{"compound": "F_Se point defect in 1L Janus MoSSe (2H), free-standing", "method": "r²SCAN+rVV10", "remark": "such values missed their lab check", "(+/0) level relative to the valence band maximum [eV]": 0.80, "(+/0) level's depth below the conduction band minimum [eV]": 0.86, "ε(+1/0) vs. vacuum [eV]": -5.08, "(0/-) level relative to the valence band maximum [eV]": 1.84, "(0/-) level's depth below the conduction band minimum [eV]": -0.17, "ε(0/-1) vs. vacuum [eV]": -4.04}
{"compound": "hafnon (hafnium silicate)", "system": "As dopant on a Hf site", "method": "HSE06", "remark": "the host's gap may be too narrow; this method missed its lab check", "(-/2-) level relative to the valence band maximum [eV]": 6.23, "(-/2-) level's depth below the conduction band minimum [eV]": 0.98, "(2-/3-) level relative to the valence band maximum [eV]": 6.52, "(2-/3-) level's depth below the conduction band minimum [eV]": 0.70}
{"compound": "β-silicon nitride", "space_group": "No. 176", "system": "Au dopant on a Si site, lowest-energy configuration for each charge state", "method": "HSE06", "remark": "not checked against measurements", "(2-/3-) level relative to the valence band maximum [eV]": 3.35, "dε(-2/-3)/dP, referenced to the VBM [meV/GPa]": -5, "pressure coefficient of E_C − ε(-2/-3) [meV/GPa]": 18}
{"compound": "interstitial W inside the layer in free-standing monolayer WSe2 (2H) under 2% biaxial compression", "method": "r²SCAN+rVV10", "remark": "the same atoms are lower as another defect; such values missed their lab check", "(2+/+) level relative to the valence band maximum [eV]": -0.24, "(2+/+) level's depth below the conduction band minimum [eV]": 2.00, "ε(+2/+1) vs. vacuum [eV]": -5.50, "(+/0) level relative to the valence band maximum [eV]": 0.05, "(+/0) level's depth below the conduction band minimum [eV]": 1.72, "ε(+1/0) vs. vacuum [eV]": -5.21}
{"compound": "c-silicon", "system": "Sn-vacancy complex (Sn_{Si}–V_{Si}), lowest-energy configuration for each charge state", "method": "HSE06", "remark": "the spin is unsure", "(0/-) level relative to the valence band maximum [eV]": 0.70, "dε(0/-1)/dP, referenced to the VBM [meV/GPa]": -4, "pressure coefficient of E_C − ε(0/-1) [meV/GPa]": -14}
{"compound": "tetragonal germanium dioxide", "system": "P interstitial", "method": "DD-RSH-CAM", "remark": "a lower state may be missing; the host's gap may be too wide; this method missed its lab check", "(3+/+) level relative to the valence band maximum [eV]": 5.03, "(3+/+) level's depth below the conduction band minimum [eV]": 0.20}
{"compound": "4H-silicon carbide", "space_group": "No. 186", "system": "As–vacancy complex (As_{Si}–V_{C}), at the h site of Si and the k site of C, spin moment 0 μB in charge state +3 and 1 μB in charge state +2", "method": "DD-r²SCAN", "remark": "the pair isn't bound at some charges", "(3+/2+) level relative to the valence band maximum [eV]": 0.84, "(3+/2+) level's depth below the conduction band minimum [eV]": 2.66}
{"compound": "N on Se's site in free-standing monolayer WSSe (Janus 2H)", "method": "HSE06", "remark": "such values missed their lab check", "(+/0) level relative to the valence band maximum [eV]": -0.13, "(+/0) level's depth below the conduction band minimum [eV]": 2.37, "ε(+1/0) vs. vacuum [eV]": -5.94, "(0/-) level relative to the valence band maximum [eV]": 0.92, "(0/-) level's depth below the conduction band minimum [eV]": 1.32, "ε(0/-1) vs. vacuum [eV]": -4.90}
{"compound": "quartz (silica)", "space_group": "No. 154", "system": "Bi dopant on a Si site, total magnetic moment 0 μB for q = +1 and 1 μB for q = 0", "method": "HISS", "remark": "this method missed its lab check", "(+/0) level relative to the valence band maximum [eV]": 2.89, "(+/0) level's depth below the conduction band minimum [eV]": 6.08}
{"compound": "an extra Zn atom in amorphous sp²-bonded BN", "system": "mean over cells' lowest sites", "method": "r²SCAN+rVV10 on r²SCAN geometries", "remark": "not checked against measurements; the glass is a bond-switching model", "(2+/0) level relative to the valence band maximum [eV]": 0.40}
{"compound": "P on Mo's site in free-standing monolayer 2H-MoTe2", "method": "rev-vdW-DF2", "remark": "such values missed their lab check", "(+/0) level relative to the valence band maximum [eV]": -0.02, "(+/0) level's depth below the conduction band minimum [eV]": 1.13, "ε(+1/0) vs. vacuum [eV]": -5.10, "(0/-) level relative to the valence band maximum [eV]": 0.62, "(0/-) level's depth below the conduction band minimum [eV]": 0.49, "ε(0/-1) vs. vacuum [eV]": -4.46}
{"compound": "an extra Ca atom in amorphous SiOₓ with x = 1.5", "system": "mean over cells' lowest sites", "method": "HSE06 on r²SCAN geometries", "remark": "not checked against measurements; the glass is a bond-switching model", "(2+/+) level relative to the valence band maximum [eV]": 2.01}
{"compound": "substitutional P on the Se site in freestanding 1T-ZrSe2 monolayer", "method": "HSE06", "remark": "depends on the cell's size; such values missed their lab check", "(2+/+) level relative to the valence band maximum [eV]": -0.24, "(2+/+) level's depth below the conduction band minimum [eV]": 1.44, "ε(+2/+1) vs. vacuum [eV]": -6.41}
{"compound": "magnesium oxide", "space_group": "No. 225", "system": "N–vacancy complex (N_{O}–V_{O}), lowest-energy configuration for each charge state", "method": "HSE06", "remark": "not checked against measurements", "(0/-) level relative to the valence band maximum [eV]": 4.32, "dε(0/-1)/dP, referenced to the VBM [meV/GPa]": 8, "pressure coefficient of E_C − ε(0/-1) [meV/GPa]": 56}
{"compound": "rutile TiO2", "space_group": "P42/mnm", "system": "Ru on Ti's site", "method": "r²SCAN with HSE06 band edges", "remark": "less sure for a partly filled d or f shell; the host's gap is unsure", "(-/2-) level relative to the valence band maximum [eV]": 2.47, "(-/2-) level's depth below the conduction band minimum [eV]": 0.91}
{"compound": "wurtzite aluminum nitride", "system": "O–vacancy complex (O_{N}–V_{Al}), lowest-energy configuration for each charge state", "method": "DD-r²SCAN", "remark": "not checked against measurements", "(-/2-) level relative to the valence band maximum [eV]": 2.99, "dε(-1/-2)/dP, referenced to the VBM [meV/GPa]": 5, "pressure coefficient of E_C − ε(-1/-2) [meV/GPa]": 39}